ZnAuSr in Imma by HSE -> theoretical bandgap energy 0.0 eV
Al$_{7}$P$_{5}$As$_{2}$ in R3m by r²SCAN (remark: without LO-TO splitting) -> top zone-centre optical mode 481 cm⁻¹
cubic BP, -2.4% uniaxial strain along [001], other dimensions held by r2SCAN+rVV10 -> theoretical bandgap energy 1.0 eV [measured: unstrained BP (adamantine, F-43m): band gap = 2.0 eV (300 K)]
FrBiBr6 in R-3 by SOGGA (remark: without LO-TO splitting) -> top zone-centre optical mode 155 cm⁻¹
NaSe in Immm by mBEEF -> theoretical bandgap energy 0.0 eV
Zr2N2Se in C2/m by GW (G0W0 from r2SCAN) -> theoretical bandgap energy 1.0 eV
Zn$_{5}$MgS$_{4}$Se$_{2}$ in P3m1, +2% biaxial strain in the (0001) plane by r2SCAN+D3(BJ)-ATM -> ε$_{∞}$ (isotropic average) 5.389, directionally averaged long-wavelength refractive index 2.321, extraordinary minus ordinary refractive index -0.031
In6GaP3As4 in R3m by PET-OMat-S (machine-learned potential) -> elastic constant C$_{44}$ 25.32 GPa, isotropic Poisson ratio (VRH) 0.272, empirical Vickers hardness estimate 4.343 GPa, polycrystalline longitudinal elastic wave velocity v$_{l}$ 4.292 km s⁻¹, polycrystalline transverse sound velocity 2.403 km s⁻¹, Debye temperature from elastic constants 264.1 K